Computed values

1. silicon (100) surface in the 2×1 reconstruction with one hydrogen atom at each end of every dimer, etch step (*Si)2(*SiH)SiF + HF(g) + H2O(g) → (*Si)2SiF2 + *SiH2 + H2O(g) (HF breaking the Si-Si dimer bond, with H2O as the proton's relay; biaxially strained by -2%), 1.14 nm² cell: r2SCAN+rVV10 zero-point energy term ΔZPE in the reaction barrier from the adsorbed state -0.04 eV, ΔZPE (separated reactants → TS) 0.12 eV, vibrational zero-point term in the energy of co-adsorption of both unreacted molecules 0.16 eV, ΔZPE of reaction (isolated reactants to isolated products) 0.04 eV